First-principles data

## the aqueous cleavage of the Si-Si bond of SiH2-SiH2 in the ring SiH2(SiH2)4 (a cluster model of amorphous silicon) by F⁻, 3 further explicit waters, etchant at 1 mol/L, associative path
ωB97M-V/C-PCM//B3LYP-D4 results
remark: this method missed its lab check
Gibbs energy of the reactant complex relative to the separated reactants (25 °C): 21.4 kJ/mol
Gibbs energy of the first transition state relative to the separated reactants (Si-F forms, 25 °C): 51.8 kJ/mol
Gibbs energy of the first intermediate relative to the separated reactants (adduct, 25 °C): 47.2 kJ/mol
Gibbs energy of the second intermediate relative to the separated reactants (with the bond broken and a new group on the center, 25 °C): 62.1 kJ/mol
Gibbs energy of the third intermediate relative to the separated reactants (with the bond broken and a new group on the center, 25 °C): 57.4 kJ/mol
Gibbs energy of the fourth transition state relative to the separated reactants (H transfer, 25 °C): 76.7 kJ/mol

## Si-O bond scission in Si(OH)₃-OSn(OH)₃ (Sn silicate cluster model) by aqueous F⁻, plus 3 explicit H2O, etchant conc. 1 M, proceeding associatively
PBE0-D3(BJ)/SMD//B3LYP-D4 results
remark: this method missed its lab check; includes the metal's uptake of water; the metal may hold too few waters; forms with a further bridge, which can be much lower, were left out
Gibbs energy of the reactant complex relative to the separated reactants (25 °C): -47.1 kJ/mol
Gibbs energy of the first transition state relative to the separated reactants (Si-F forms, 25 °C): 10.1 kJ/mol
Gibbs energy of the first intermediate relative to the separated reactants (adduct, 25 °C): 4.7 kJ/mol
Gibbs energy of the second transition state relative to the separated reactants (2 H transfers, 25 °C): 13.9 kJ/mol
Gibbs energy of the second intermediate relative to the separated reactants (adduct, 25 °C): -16.5 kJ/mol
Gibbs energy of the third transition state relative to the separated reactants (Si-O breaks, 25 °C): -4.8 kJ/mol

## NH₃-promoted aqueous-phase hydrolysis of the Ge-O linkage in the Ge(OH)₃-OGe(OH)₃ cluster representing GeO₂, plus 3 explicit H2O, etchant conc. 1 M, proceeding associatively
r²SCAN-D4/SMD//B3LYP-D4 results
remark: this method missed its lab check
Gibbs energy of the reactant complex relative to the separated reactants (25 °C): -9.2 kJ/mol
Gibbs energy of the first transition state relative to the separated reactants (Ge-O forms and H transfer, 25 °C): 0.9 kJ/mol
Gibbs energy of the intermediate relative to the separated reactants (adduct, 25 °C): -9.9 kJ/mol
Gibbs energy of the second transition state relative to the separated reactants (Ge-O breaks, 25 °C): 18.2 kJ/mol
Gibbs energy of the product complex relative to the separated reactants (25 °C): 0.8 kJ/mol

## aqueous reaction in which ethaneperoxoic acid oxidizes SiHF₂-H at its Si–H bond, stepwise oxidation mechanism, 3 additional explicit waters, etchant concentration 1 mol/L
DLPNO-CCSD(T)/CBS//B3LYP-D4 plus ωB97M-V/SMD solvation results
remark: this method missed its lab check
Gibbs energy of the reactant complex relative to the separated reactants (25 °C): 30.3 kJ/mol
Gibbs energy of the first transition state relative to the separated reactants (Si-O forms and H transfer, 25 °C): 36.2 kJ/mol
Gibbs energy of the intermediate relative to the separated reactants (adduct, 25 °C): 34.4 kJ/mol
Gibbs energy of the second transition state relative to the separated reactants (H-O forms, Si-H breaks, O-O breaks and H transfer, 25 °C): 75.3 kJ/mol
Gibbs energy of the product complex relative to the separated reactants (25 °C): -446.2 kJ/mol

## the aqueous cleavage of the Ta-O bond of TaO(OH)2-OTaO(OH)2 (a cluster model of Ta2O5) by NH3, 3 further explicit waters, etchant at 1 mol/L, a path on which the metal first binds the new group
ωB97M-V/SMD//B3LYP-D4 results
remark: this method missed its lab check; includes the metal's uptake of water; the metal may hold too few waters; forms with a further bridge, which can be much lower, were left out
Gibbs energy of the reactant complex relative to the separated reactants (25 °C): -79.2 kJ/mol
Gibbs energy of the first transition state relative to the separated reactants (Ta-N forms, 25 °C): -20.1 kJ/mol
Gibbs energy of the intermediate relative to the separated reactants (with the bond whole and a new group other than water on the metal, 25 °C): -82.7 kJ/mol
Gibbs energy of the second transition state relative to the separated reactants (Ta-O breaks, 25 °C): -15.3 kJ/mol
Gibbs energy of the product complex relative to the separated reactants (25 °C): -48.6 kJ/mol

## HF-induced Si–H bond breaking in the SiGe model cluster Si(GeH₃)₃–H in water, plus 3 explicit H2O, etchant conc. 1 M, proceeding associatively
ωB97M-V/SMD//B3LYP-D4 results
remark: this method missed its lab check
Gibbs energy of the reactant complex relative to the separated reactants (25 °C): 28.4 kJ/mol
Gibbs energy of the intermediate relative to the separated reactants (adduct, 25 °C): 85.4 kJ/mol
Gibbs energy of the second transition state relative to the separated reactants (Si-H breaks and H transfer, 25 °C): 87.1 kJ/mol
Gibbs energy of the product complex relative to the separated reactants (25 °C): -30.1 kJ/mol

## H₃O⁺-mediated Si–O bond hydrolysis in Si(OH)₂F–OSi(OH)₃ (SiO₂ cluster model) in aqueous solution, plus 3 explicit H2O, etchant conc. 1 M, proceeding associatively
LC-ωPBE-D3(BJ)/SMD//B3LYP-D4 results
remark: this method missed its lab check; probably too high, as the hydronium must stay beside the bond
Gibbs energy of the reactant complex relative to the separated reactants (25 °C): 26.9 kJ/mol
Gibbs energy of the first transition state relative to the separated reactants (Si-O forms, 25 °C): 68.5 kJ/mol
Gibbs energy of the first intermediate relative to the separated reactants (adduct, 25 °C): 59.8 kJ/mol
Gibbs energy of the second intermediate relative to the separated reactants (adduct, 25 °C): 78.7 kJ/mol
Gibbs energy of the third intermediate relative to the separated reactants (adduct, 25 °C): 79.0 kJ/mol
Gibbs energy of the product complex relative to the separated reactants (25 °C): 55.7 kJ/mol

## the aqueous cleavage of the Si-Si bond of Si(SiH3)2(OH)-SiH3 (a cluster model of silicon) by HF with H3O⁺, 3 further explicit waters, etchant at 1 mol/L, its parts already together, associative path
ωB97M-V/C-PCM//B3LYP-D4 results
remark: this method missed its lab check
Gibbs energy of the reactant complex relative to the separated reactants (25 °C): 29.1 kJ/mol
Gibbs energy of the first transition state relative to the separated reactants (Si-F forms and 3 H transfers, 25 °C): 99.7 kJ/mol
Gibbs energy of the intermediate relative to the separated reactants (adduct, 25 °C): 99.8 kJ/mol
Gibbs energy of the second transition state relative to the separated reactants (Si-Si breaks and 2 H transfers, 25 °C): 142.6 kJ/mol

## hafnium–oxygen bond rupture by the combined action of HF and H₃O⁺ in water for the Hf(OH)₃–OSi(OH)₃ cluster representing hafnium silicate, route starting with metal binding of the new group, in 1 M pre-associated etchant with 3 extra explicit solvent waters
r²SCAN-D4/SMD//B3LYP-D4 results
remark: this method missed its lab check; includes the metal's uptake of water; the metal may hold too few waters; forms with a further bridge, which can be much lower, were left out
Gibbs energy of the reactant complex relative to the separated reactants (25 °C): -85.0 kJ/mol
Gibbs energy of the first transition state relative to the separated reactants (Hf-F forms, 25 °C): -56.1 kJ/mol
Gibbs energy of the first intermediate relative to the separated reactants (with the bond whole and a new group other than water on the metal, 25 °C): -123.0 kJ/mol
Gibbs energy of the second transition state relative to the separated reactants (H transfer, 25 °C): -87.1 kJ/mol
Gibbs energy of the second intermediate relative to the separated reactants (with the bond whole and a new group other than water on the metal, 25 °C): -86.4 kJ/mol
Gibbs energy of the third transition state relative to the separated reactants (Hf-O breaks, 25 °C): -62.9 kJ/mol

## reaction in water of the OH⁻ anion with the silicon nitride model compound Si(NH₂)₃-NHSi(NH₂)₃ to break the Si–N bond, plus 3 explicit H2O, etchant conc. 1 M, proceeding associatively
PBE0-D3(BJ)/SMD//B3LYP-D4 results
remark: this method missed its lab check
Gibbs energy of the reactant complex relative to the separated reactants (25 °C): 19.5 kJ/mol
Gibbs energy of the first transition state relative to the separated reactants (Si-O forms, 25 °C): 71.7 kJ/mol
Gibbs energy of the first intermediate relative to the separated reactants (adduct, 25 °C): 42.5 kJ/mol
Gibbs energy of the second intermediate relative to the separated reactants (adduct, 25 °C): 19.8 kJ/mol
Gibbs energy of the third transition state relative to the separated reactants (H transfer, 25 °C): 55.0 kJ/mol
Gibbs energy of the third intermediate relative to the separated reactants (adduct, 25 °C): 58.2 kJ/mol

## the aqueous cleavage of the As-O bond of As(OH)2-OAs(OH)2 (a cluster model of the native oxide of a III-V compound of As) by OH⁻, 3 further explicit waters, etchant at 1 mol/L, associative path
ωB97M-V/C-PCM//B3LYP-D4 results
remark: this method missed its lab check
Gibbs energy of the reactant complex relative to the separated reactants (25 °C): -29.7 kJ/mol
Gibbs energy of the first transition state relative to the separated reactants (As-O forms, 25 °C): 13.9 kJ/mol
Gibbs energy of the intermediate relative to the separated reactants (adduct, 25 °C): 2.6 kJ/mol
Gibbs energy of the second transition state relative to the separated reactants (As-O breaks, 25 °C): 39.3 kJ/mol
Gibbs energy of the product complex relative to the separated reactants (25 °C): -27.3 kJ/mol

## the aqueous cleavage of the Si-Si bond of Si(SiH3)2(OH)-SiH3 (a cluster model of silicon) by water, 6 further explicit waters, in pure water, associative path
PBE0-D3(BJ)/SMD//B3LYP-D4 results
remark: this method missed its lab check
Gibbs energy of the reactant complex relative to the separated reactants (25 °C): 8.6 kJ/mol
Gibbs energy of the first transition state relative to the separated reactants (Si-O forms and 2 H transfers, 25 °C): 84.5 kJ/mol
Gibbs energy of the first intermediate relative to the separated reactants (adduct, 25 °C): 81.4 kJ/mol
Gibbs energy of the second transition state relative to the separated reactants (Si-Si breaks and H transfer, 25 °C): 87.7 kJ/mol
Gibbs energy of the second intermediate relative to the separated reactants (with the bond broken and a new group on the center, 25 °C): 78.6 kJ/mol
Gibbs energy of the product complex relative to the separated reactants (25 °C): -55.6 kJ/mol

## Al-O bond breaking by HCl(aq) in Al₂O₃ modeled as an AlF₂(H₂O)-OAl(OH)₂(H₂O) cluster, route starting with metal binding of the new group, in 1 M pre-associated etchant with 3 extra explicit solvent waters
r²SCAN-D4/SMD//B3LYP-D4 results
remark: this method missed its lab check; includes the metal's uptake of water; the metal may hold too few waters; forms with a further bridge, which can be much lower, were left out
Gibbs energy of the reactant complex relative to the separated reactants (25 °C): -44.2 kJ/mol
Gibbs energy of the first transition state relative to the separated reactants (Al-Cl forms, 25 °C): -8.6 kJ/mol
Gibbs energy of the intermediate relative to the separated reactants (with the bond whole and a new group other than water on the metal, 25 °C): -28.2 kJ/mol
Gibbs energy of the second transition state relative to the separated reactants (Al-O breaks, 25 °C): 4.1 kJ/mol
Gibbs energy of the product complex relative to the separated reactants (25 °C): -3.7 kJ/mol

## aqueous cleavage of the Sc-N bond of Sc(OH)2(H2O)-NHSc(OH)2(H2O) (a cluster model of ScN) by H2O2 (keeping its O-O bond), explicit solvation by 3 further H2O, 1 mol dm⁻³ etchant, mechanism in which the metal first coordinates the new ligand
PBE0-D3(BJ)/SMD//B3LYP-D4 results
remark: this method missed its lab check; includes the metal's uptake of water; the metal may hold too few waters; forms with a further bridge, which can be much lower, were left out
Gibbs energy of the reactant complex relative to the separated reactants (25 °C): -41.7 kJ/mol
Gibbs energy of the first transition state relative to the separated reactants (Sc-O forms, 25 °C): -33.7 kJ/mol
Gibbs energy of the first intermediate relative to the separated reactants (with the bond whole and a new group other than water on the metal, 25 °C): -48.0 kJ/mol
Gibbs energy of the second transition state relative to the separated reactants (H transfer, 25 °C): -46.1 kJ/mol
Gibbs energy of the second intermediate relative to the separated reactants (with the bond whole and a new group other than water on the metal, 25 °C): -63.3 kJ/mol
Gibbs energy of the third transition state relative to the separated reactants (Sc-N breaks and H transfer, 25 °C): -6.5 kJ/mol

## aqueous cleavage of the B-O bond of B(OH)2-OSi(OH)3 (a cluster model of borosilicate glass) by H2O2 (keeping its O-O bond), plus 3 explicit H2O, etchant conc. 1 M, proceeding associatively
ωB97M-V/C-PCM//B3LYP-D4 results
remark: this method missed its lab check
Gibbs energy of the reactant complex relative to the separated reactants (25 °C): 17.3 kJ/mol
Gibbs energy of the first intermediate relative to the separated reactants (adduct, 25 °C): 55.1 kJ/mol
Gibbs energy of the second transition state relative to the separated reactants (H transfer, 25 °C): 68.8 kJ/mol
Gibbs energy of the second intermediate relative to the separated reactants (adduct, 25 °C): 60.0 kJ/mol
Gibbs energy of the third transition state relative to the separated reactants (B-O breaks, 25 °C): 57.4 kJ/mol
Gibbs energy of the product complex relative to the separated reactants (25 °C): 26.6 kJ/mol

## Sn–O bond rupture upon HF₂⁻ attack on the Sn-silicate model compound Sn(OH)₃-OSi(OH)₃ in aqueous media, explicit solvation by 3 further H2O, 1 mol dm⁻³ etchant, mechanism in which the metal first coordinates the new ligand
PBE0-D3(BJ)/SMD//B3LYP-D4 results
remark: this method missed its lab check; includes the metal's uptake of water; the metal may hold too few waters; forms with a further bridge, which can be much lower, were left out
Gibbs energy of the reactant complex relative to the separated reactants (25 °C): -44.7 kJ/mol
Gibbs energy of the first transition state relative to the separated reactants (Sn-F forms, 25 °C): -11.1 kJ/mol
Gibbs energy of the first intermediate relative to the separated reactants (with the bond whole and a new group other than water on the metal, 25 °C): -71.4 kJ/mol
Gibbs energy of the second transition state relative to the separated reactants (Sn-F forms, 25 °C): -26.9 kJ/mol
Gibbs energy of the second intermediate relative to the separated reactants (with the bond whole and a new group other than water on the metal, 25 °C): -86.3 kJ/mol
Gibbs energy of the third transition state relative to the separated reactants (2 H transfers, 25 °C): -62.8 kJ/mol

## hydrolytic cleavage of the silicon–carbon bond in Si(OH)₃-CH₂SiH₃ (a molecular model for SiC or SiCO) by liquid water, neat H₂O, associative path, 3 added explicit H₂O
ωB97M-V/SMD//B3LYP-D4 results
remark: this method missed its lab check
Gibbs energy of the reactant complex relative to the separated reactants (25 °C): 11.3 kJ/mol
Gibbs energy of the intermediate relative to the separated reactants (adduct, 25 °C): 111.0 kJ/mol
Gibbs energy of the second transition state relative to the separated reactants (Si-C breaks and 2 H transfers, 25 °C): 183.2 kJ/mol
Gibbs energy of the product complex relative to the separated reactants (25 °C): -68.7 kJ/mol

## aq. H₂O₂ oxidation of GeH₂(OH)-SiH₃ (Ge-Si bond, SiGe cluster model), stepwise oxidation mechanism, 3 additional explicit waters, etchant concentration 1 mol/L
LC-ωPBE-D3(BJ)/SMD//B3LYP-D4 results
remark: this method missed its lab check
Gibbs energy of the reactant complex relative to the separated reactants (25 °C): 24.1 kJ/mol
Gibbs energy of the first transition state relative to the separated reactants (Si-O forms and 2 H transfers, 25 °C): 86.8 kJ/mol
Gibbs energy of the intermediate relative to the separated reactants (with the bond whole, 25 °C): 78.4 kJ/mol
Gibbs energy of the second transition state relative to the separated reactants (Ge-O forms, Ge-Si breaks, O-O breaks and 2 H transfers, 25 °C): 125.0 kJ/mol
Gibbs energy of the product complex relative to the separated reactants (25 °C): -425.2 kJ/mol

## the aqueous cleavage of the Si-O bond of Si(CH3)-O at a corner of the cage Si4O6, whose other corners bear H (a cluster model of a low-k organosilicate) by F⁻, 3 further explicit waters, etchant at 1 mol/L, associative path
ωB97M-V/SMD//B3LYP-D4 results
remark: this method missed its lab check
Gibbs energy of the reactant complex relative to the separated reactants (25 °C): 40.8 kJ/mol
Gibbs energy of the first transition state relative to the separated reactants (Si-F forms, 25 °C): 42.0 kJ/mol
Gibbs energy of the intermediate relative to the separated reactants (adduct, 25 °C): 24.2 kJ/mol
Gibbs energy of the second transition state relative to the separated reactants (Si-O breaks, 25 °C): 34.8 kJ/mol
Gibbs energy of the product complex relative to the separated reactants (25 °C): -26.4 kJ/mol

## aqueous cleavage of the Ge-Si bond of Ge(OSiH3)(SiH3)2-SiH3 (a cluster model of SiGe under its native oxide) by water, extra explicit H2O: 3, medium: pure water, mechanism: direct with no adduct
ωB97M-V/SMD//B3LYP-D4 results
remark: this method missed its lab check
Gibbs energy of the reactant complex relative to the separated reactants (25 °C): 21.7 kJ/mol
Gibbs energy of the transition state relative to the separated reactants (Ge-O forms, Ge-Si breaks and H transfer, 25 °C): 165.1 kJ/mol
Gibbs energy of the product complex relative to the separated reactants (25 °C): 0.0 kJ/mol

## Si(CH₃)(OH)₂–OH + HF (aqueous Si–O cleavage, low-k organosilicate cluster model), plus 3 explicit H2O, etchant conc. 1 M, proceeding associatively
ωB97M-V/C-PCM//B3LYP-D4 results
remark: this method missed its lab check
Gibbs energy of the reactant complex relative to the separated reactants (25 °C): 17.8 kJ/mol
Gibbs energy of the first transition state relative to the separated reactants (Si-F forms and H transfer, 25 °C): 76.1 kJ/mol
Gibbs energy of the first intermediate relative to the separated reactants (adduct, 25 °C): 69.8 kJ/mol
Gibbs energy of the second intermediate relative to the separated reactants (adduct, 25 °C): 30.1 kJ/mol
Gibbs energy of the third intermediate relative to the separated reactants (adduct, 25 °C): 28.2 kJ/mol
Gibbs energy of the product complex relative to the separated reactants (25 °C): -8.6 kJ/mol

## oxidation of the Si–H bond in the SiGe cluster model Si(GeH₃)(OH)₂–H by H₂O₂ in aqueous solution, stepwise oxidation mechanism, 3 additional explicit waters, etchant concentration 1 mol/L
ωB97M-V/C-PCM//B3LYP-D4 results
remark: this method missed its lab check
Gibbs energy of the reactant complex relative to the separated reactants (25 °C): 20.7 kJ/mol
Gibbs energy of the intermediate relative to the separated reactants (adduct, 25 °C): 81.2 kJ/mol
Gibbs energy of the second transition state relative to the separated reactants (H-O forms, Si-H breaks, O-O breaks and H transfer, 25 °C): 122.5 kJ/mol
Gibbs energy of the product complex relative to the separated reactants (25 °C): -436.5 kJ/mol

## Si-N bond breaking in silicon nitride (modeled by the cluster Si(NHSiH₃)₂(OH)-NHSiH₃) by an aqueous F⁻/NH₄⁺ etchant, 3 additional explicit water molecules, 1 M preassociated etchant, associative pathway
PBE0-D3(BJ)/SMD//B3LYP-D4 results
remark: this method missed its lab check
Gibbs energy of the reactant complex relative to the separated reactants (25 °C): 10.5 kJ/mol
Gibbs energy of the first transition state relative to the separated reactants (Si-F forms, 25 °C): 85.5 kJ/mol
Gibbs energy of the intermediate relative to the separated reactants (adduct, 25 °C): 28.4 kJ/mol
Gibbs energy of the second transition state relative to the separated reactants (Si-N breaks, 25 °C): 31.2 kJ/mol
Gibbs energy of the product complex relative to the separated reactants (25 °C): -0.8 kJ/mol

## aqueous cleavage of the Si-O bond of Si(OH)2-O in the ring Si(OH)2O(Si(OH)2O)3 (a cluster model of SiO2) by F⁻, plus 3 explicit H2O, etchant conc. 1 M, proceeding associatively
r²SCAN-D4/SMD//B3LYP-D4 results
remark: this method missed its lab check
Gibbs energy of the reactant complex relative to the separated reactants (25 °C): -29.8 kJ/mol
Gibbs energy of the first transition state relative to the separated reactants (Si-F forms, 25 °C): 8.5 kJ/mol
Gibbs energy of the intermediate relative to the separated reactants (adduct, 25 °C): -7.4 kJ/mol
Gibbs energy of the second transition state relative to the separated reactants (Si-O breaks, 25 °C): 23.5 kJ/mol
Gibbs energy of the product complex relative to the separated reactants (25 °C): -12.8 kJ/mol

## the aqueous cleavage of the B-O bond of B(OH)2-OSi(OH)3 (a cluster model of borosilicate glass) by H2F3⁻, 3 further explicit waters, etchant at 1 mol/L, associative path
LC-ωPBE-D3(BJ)/SMD//B3LYP-D4 results
remark: this method missed its lab check
Gibbs energy of the reactant complex relative to the separated reactants (25 °C): 11.8 kJ/mol
Gibbs energy of the first transition state relative to the separated reactants (B-F forms and H transfer, 25 °C): 42.7 kJ/mol
Gibbs energy of the first intermediate relative to the separated reactants (adduct, 25 °C): 11.9 kJ/mol
Gibbs energy of the second intermediate relative to the separated reactants (adduct, 25 °C): 26.5 kJ/mol
Gibbs energy of the third transition state relative to the separated reactants (B-O breaks, 25 °C): 36.5 kJ/mol
Gibbs energy of the product complex relative to the separated reactants (25 °C): -3.0 kJ/mol

## reaction in water of the NH₂O⁻ anion with the silicon nitride model compound Si(NH₂)₃-NHSiH₃ to break the Si–N bond, plus 3 explicit H2O, etchant conc. 1 M, proceeding associatively
ωB97M-V/C-PCM//B3LYP-D4 results
remark: this method missed its lab check
Gibbs energy of the reactant complex relative to the separated reactants (25 °C): 22.6 kJ/mol
Gibbs energy of the first transition state relative to the separated reactants (Si-O forms, 25 °C): 46.9 kJ/mol
Gibbs energy of the first intermediate relative to the separated reactants (adduct, 25 °C): 27.1 kJ/mol
Gibbs energy of the second transition state relative to the separated reactants (H transfer, 25 °C): 65.6 kJ/mol
Gibbs energy of the second intermediate relative to the separated reactants (adduct, 25 °C): 70.3 kJ/mol
Gibbs energy of the product complex relative to the separated reactants (25 °C): -0.8 kJ/mol

## H₂O₂-induced Ge–Ge bond oxidation in a Ge(GeH₃)₂F-GeH₃ cluster modeling elemental Ge under aqueous conditions, stepwise oxidation mechanism, 3 additional explicit waters, etchant concentration 1 mol/L
ωB97M-V/C-PCM//B3LYP-D4 results
remark: this method missed its lab check
Gibbs energy of the reactant complex relative to the separated reactants (25 °C): 48.6 kJ/mol
Gibbs energy of the intermediate relative to the separated reactants (adduct, 25 °C): 83.3 kJ/mol
Gibbs energy of the second transition state relative to the separated reactants (Ge-O forms, Ge-Ge breaks and O-O breaks, 25 °C): 137.1 kJ/mol
Gibbs energy of the product complex relative to the separated reactants (25 °C): -327.5 kJ/mol

## aqueous oxidation of the Si-Si bond of Si(SiH3)(CH3)(OH)-SiH3 (a cluster model of silicon with carbon) by H2O2, stepwise oxidation mechanism, 3 additional explicit waters, etchant concentration 1 mol/L
r²SCAN-D4/SMD//B3LYP-D4 results
remark: this method missed its lab check
Gibbs energy of the reactant complex relative to the separated reactants (25 °C): 18.4 kJ/mol
Gibbs energy of the first transition state relative to the separated reactants (Si-O forms and 2 H transfers, 25 °C): 88.9 kJ/mol
Gibbs energy of the intermediate relative to the separated reactants (adduct, 25 °C): 79.3 kJ/mol
Gibbs energy of the second transition state relative to the separated reactants (Si-O forms, Si-Si breaks, O-O breaks and 2 H transfers, 25 °C): 73.2 kJ/mol
Gibbs energy of the product complex relative to the separated reactants (25 °C): -506.8 kJ/mol

## HF₂⁻-induced cleavage in water of the Si–Ge bond in a Si(OSiH₃)₂(GeH₃)-GeH₃ cluster representing SiGe below its native oxide layer, plus 3 explicit H2O, etchant conc. 1 M, proceeding associatively
LC-ωPBE-D3(BJ)/SMD//B3LYP-D4 results
remark: this method missed its lab check
Gibbs energy of the reactant complex relative to the separated reactants (25 °C): 32.3 kJ/mol
Gibbs energy of the first transition state relative to the separated reactants (Si-F forms, 25 °C): 51.6 kJ/mol
Gibbs energy of the first intermediate relative to the separated reactants (adduct, 25 °C): 39.5 kJ/mol
Gibbs energy of the second transition state relative to the separated reactants (Si-Ge breaks, 25 °C): 62.5 kJ/mol
Gibbs energy of the second intermediate relative to the separated reactants (with the bond broken and a new group on the center, 25 °C): 44.8 kJ/mol
Gibbs energy of the third transition state relative to the separated reactants (H transfer, 25 °C): 64.7 kJ/mol

## aqueous cleavage of the Si-Ge bond of Si(OSiH3)2(GeH3)-GeH3 (a cluster model of SiGe under its native oxide) by HF, plus 3 explicit H2O, etchant conc. 1 M, proceeding associatively
PBE0-D3(BJ)/SMD//B3LYP-D4 results
remark: this method missed its lab check
Gibbs energy of the reactant complex relative to the separated reactants (25 °C): 29.2 kJ/mol
Gibbs energy of the first transition state relative to the separated reactants (Si-F forms and 2 H transfers, 25 °C): 52.7 kJ/mol
Gibbs energy of the first intermediate relative to the separated reactants (adduct, 25 °C): 49.1 kJ/mol
Gibbs energy of the second transition state relative to the separated reactants (Si-Ge breaks, 25 °C): 68.0 kJ/mol
Gibbs energy of the second intermediate relative to the separated reactants (with the bond broken and a new group on the center, 25 °C): 40.1 kJ/mol
Gibbs energy of the product complex relative to the separated reactants (25 °C): -63.8 kJ/mol

## cleavage of the Ge–H bond in the Ge(SiH₃)₃–H cluster model of SiGe by OH⁻ in aqueous solution, 3 more waters included explicitly, 1 mol dm⁻³ etchant, proceeds directly with no adduct
PBE0-D3(BJ)/SMD//B3LYP-D4 results
remark: this method missed its lab check
Gibbs energy of the reactant complex relative to the separated reactants (25 °C): 34.3 kJ/mol
Gibbs energy of the transition state relative to the separated reactants (2 Ge-O bonds form, Ge-H breaks and H transfer, 25 °C): 119.3 kJ/mol
Gibbs energy of the product complex relative to the separated reactants (25 °C): 34.0 kJ/mol

## Si–Si bond scission by aqueous HF₂⁻ in SiH₂(OH)-Si(SiH₃)₂GeH₃ (SiGe cluster model), plus 3 explicit H2O, etchant conc. 1 M, proceeding associatively
ωB97M-V/C-PCM//B3LYP-D4 results
remark: this method missed its lab check
Gibbs energy of the reactant complex relative to the separated reactants (25 °C): 27.6 kJ/mol
Gibbs energy of the first intermediate relative to the separated reactants (adduct, 25 °C): 65.7 kJ/mol
Gibbs energy of the second transition state relative to the separated reactants (Si-F forms, Si-O breaks and H transfer, 25 °C): 91.0 kJ/mol
Gibbs energy of the second intermediate relative to the separated reactants (adduct, 25 °C): 23.3 kJ/mol
Gibbs energy of the third transition state relative to the separated reactants (Si-Si breaks and H transfer, 25 °C): 40.9 kJ/mol
Gibbs energy of the third intermediate relative to the separated reactants (with the bond broken and a new group on the center, 25 °C): 13.3 kJ/mol